PET-OMat-S (machine-learned potential) gives the (100) surface of YCo4Sn6 (I-42m) (9.9 Å film) a surface formation energy of 1.19 J/m².
MACE-MPA-0 (machine-learned potential) predicts that a (010)-oriented surface of BeZnSe<sub>2</sub> (Pmc2<sub>1</sub>) (d<sub>slab</sub> = 6.6 Å) has a surface formation energy of 0.33 J/m².
DFT (LDA) gives a (11-20)-oriented surface of Ag<sub>2</sub>GaAl<sub>4</sub> (R-3m) (d<sub>slab</sub> = 4.5 Å) (remark: doubtful: it includes the strain energy of another functional's geometry) a surface formation energy of 1.08 J/m².
DFT-r2SCAN predicts that a (10-11)-oriented surface of Rb<sub>2</sub>Sb<sub>2</sub>Al<sub>2</sub>O<sub>7</sub> (P-3m1) (d<sub>slab</sub> = 12.7 Å) has a surface formation energy of 0.89 J/m².
DFT-PBEsol predicts that a (100)-oriented surface of Pt<sub>2</sub>Pd<sub>3</sub>Zn<sub>2</sub> (C2/m) (d<sub>slab</sub> = 13.1 Å) has a surface formation energy of 1.96 J/m².
DFT-r2SCAN predicts that a (10-10)-oriented surface of TiNbGe (P-62m) (d<sub>slab</sub> = 17.8 Å) has a surface formation energy of 2.33 J/m².
PET-OMAD-S (machine-learned potential) predicts that a (10-10)-oriented surface of K<sub>2</sub>HfH<sub>6</sub> (P-62m) (d<sub>slab</sub> = 5.4 Å) has a surface formation energy of 0.44 J/m².
DFT-HSE06 predicts that a (10-10)-oriented surface of hexagonal dichromium nitride (d<sub>slab</sub> = 12.3 Å) (remark: doubtful: it includes the strain energy of another functional's geometry) has a surface formation energy of 2.36 J/m².
DFT-r2SCAN predicts that the (001) surface of ScIrGa (Pnma) (11.2 Å film) has a surface formation energy of 1.96 J/m².
vdW-DF3-opt2 predicts that a (010)-oriented surface of HfZrCu<sub>3</sub> (Cmcm) (d<sub>slab</sub> = 12.6 Å) (remark: doubtful: it includes the strain energy of another functional's geometry) has a surface formation energy of 1.98 J/m².
DFT-PBEsol gives a (101)-oriented surface of lanthanum tantalate (LaTaO<sub>4</sub>) (I4<sub>1</sub>/a) (d<sub>slab</sub> = 9.7 Å) a surface formation energy of 0.96 J/m².
DFT-PBEsol predicts that a (100)-oriented surface of Au<sub>2</sub>Ag<sub>3</sub>Zn<sub>6</sub> (C2/m) (d<sub>slab</sub> = 12.5 Å) has a surface formation energy of 0.87 J/m².
DFT-r2SCAN predicts that a (001)-oriented surface of LaIrO<sub>4</sub> (P2<sub>1</sub>/c) (d<sub>slab</sub> = 11.1 Å) has a surface formation energy of 0.98 J/m².
DFT-HSE06 predicts that the (100) surface of ScMnRuSi2 (I-4m2) (5.8 Å film) (remark: doubtful: it includes the strain energy of another functional's geometry) has a surface formation energy of 2.06 J/m².
vdW-DF2 predicts that a (100)-oriented surface of ScZrIn (I4mm) (d<sub>slab</sub> = 8.2 Å) (remark: doubtful: it includes the strain energy of another functional's geometry) has a surface formation energy of 1.24 J/m².
DFT-HSE06 predicts that a (11-20)-oriented surface of V<sub>4</sub>N<sub>2</sub>PAs (P-6m2) (d<sub>slab</sub> = 7.5 Å) (remark: doubtful: it includes the strain energy of another functional's geometry) has a surface formation energy of 1.55 J/m².